First-principles data

## Se3Ti2 (P21/m)
DFT-r2SCAN results
bulk over shear modulus: 1.44
longitudinal sound speed: 4.48 km/s
transverse sound speed: 2.69 km/s
mean sound speed: 2.98 km/s
Debye temperature: 322 K
minimum lattice thermal conductivity: 0.72 W/(m K)

## As4Ga2MgSn (I-42m)
r2SCAN+rVV10 results
bulk over shear modulus: 1.94
longitudinal sound speed: 4.70 km/s
transverse sound speed: 2.60 km/s
mean sound speed: 2.90 km/s
Debye temperature: 296 K
minimum lattice thermal conductivity: 0.65 W/(m K)

## Pd7Sb2Y (I4/mmm)
DFT-r2SCAN results
remark: metallic, and in good metals electrons carry most of the heat
bulk over shear modulus: 3.92
longitudinal sound speed: 4.25 km/s
transverse sound speed: 1.85 km/s
mean sound speed: 2.09 km/s
Debye temperature: 236 K
minimum lattice thermal conductivity: 0.63 W/(m K)

## La2Ni3PtSi4 (P-4m2)
DFT-r2SCAN results
remark: metallic, and in good metals electrons carry most of the heat
bulk over shear modulus: 2.14
longitudinal sound speed: 5.32 km/s
transverse sound speed: 2.85 km/s
mean sound speed: 3.19 km/s
Debye temperature: 372 K
minimum lattice thermal conductivity: 0.94 W/(m K)

## CaNi2O4 (P-1)
r2SCAN+U results
bulk over shear modulus: 1.68
longitudinal sound speed: 6.82 km/s
transverse sound speed: 3.93 km/s
mean sound speed: 4.36 km/s
Debye temperature: 578 K
minimum lattice thermal conductivity: 1.6 W/(m K)

## Ca2Mg3Ir2Ga (Cm)
DFT-r2SCAN results
remark: metallic, and in good metals electrons carry most of the heat
bulk over shear modulus: 1.99
longitudinal sound speed: 3.97 km/s
transverse sound speed: 2.18 km/s
mean sound speed: 2.43 km/s
Debye temperature: 261 K
minimum lattice thermal conductivity: 0.60 W/(m K)

## Au4GaMgSc2 (R-3m)
DFT-r2SCAN results
remark: metallic, and in good metals electrons carry most of the heat
bulk over shear modulus: 6.07
longitudinal sound speed: 3.49 km/s
transverse sound speed: 1.28 km/s
mean sound speed: 1.46 km/s
Debye temperature: 165 K
minimum lattice thermal conductivity: 0.49 W/(m K)

## NbSb2Ta5 (P-4m2)
DFT-r2SCAN results
remark: metallic, and in good metals electrons carry most of the heat
bulk over shear modulus: 2.14
longitudinal sound speed: 4.76 km/s
transverse sound speed: 2.55 km/s
mean sound speed: 2.85 km/s
Debye temperature: 322 K
minimum lattice thermal conductivity: 0.79 W/(m K)

## LaMnO4Sr (I4mm)
r2SCAN+U results
remark: metallic, and in good metals electrons carry most of the heat
bulk over shear modulus: 2.11
longitudinal sound speed: 6.30 km/s
transverse sound speed: 3.40 km/s
mean sound speed: 3.79 km/s
Debye temperature: 474 K
minimum lattice thermal conductivity: 1.3 W/(m K)

## ZrCrPt6 (P4/mmm)
DFT-r2SCAN results
remark: metallic, and in good metals electrons carry most of the heat
bulk over shear modulus: 2.40
longitudinal sound speed: 4.57 km/s
transverse sound speed: 2.37 km/s
mean sound speed: 2.65 km/s
Debye temperature: 316 K
minimum lattice thermal conductivity: 0.83 W/(m K)

## FeNbV (Amm2)
DFT-r2SCAN results
remark: metallic, and in good metals electrons carry most of the heat
bulk over shear modulus: 2.20
longitudinal sound speed: 6.09 km/s
transverse sound speed: 3.24 km/s
mean sound speed: 3.62 km/s
Debye temperature: 443 K
minimum lattice thermal conductivity: 1.2 W/(m K)

## Bi5O12Y3 (I-43m)
DFT-r2SCAN results
bulk over shear modulus: 1.65
longitudinal sound speed: 4.09 km/s
transverse sound speed: 2.37 km/s
mean sound speed: 2.63 km/s
Debye temperature: 306 K
minimum lattice thermal conductivity: 0.75 W/(m K)

## AgMg5Sc4 (P4/mmm)
DFT-r2SCAN results
remark: metallic, and in good metals electrons carry most of the heat
bulk over shear modulus: 1.89
longitudinal sound speed: 5.48 km/s
transverse sound speed: 3.06 km/s
mean sound speed: 3.40 km/s
Debye temperature: 360 K
minimum lattice thermal conductivity: 0.82 W/(m K)

## CaGeSi (R3m)
DFT-r2SCAN results
remark: metallic, and in good metals electrons carry most of the heat
bulk over shear modulus: 1.26
longitudinal sound speed: 6.15 km/s
transverse sound speed: 3.82 km/s
mean sound speed: 4.21 km/s
Debye temperature: 440 K
minimum lattice thermal conductivity: 0.95 W/(m K)

## Au2La2Y3 (C2/m)
DFT-r2SCAN results
remark: metallic, and in good metals electrons carry most of the heat
bulk over shear modulus: 2.42
longitudinal sound speed: 3.24 km/s
transverse sound speed: 1.68 km/s
mean sound speed: 1.88 km/s
Debye temperature: 180 K
minimum lattice thermal conductivity: 0.38 W/(m K)

## InPt5Te (P4/mmm)
DFT-r2SCAN results
remark: metallic, and in good metals electrons carry most of the heat
bulk over shear modulus: 4.14
longitudinal sound speed: 3.79 km/s
transverse sound speed: 1.62 km/s
mean sound speed: 1.83 km/s
Debye temperature: 209 K
minimum lattice thermal conductivity: 0.58 W/(m K)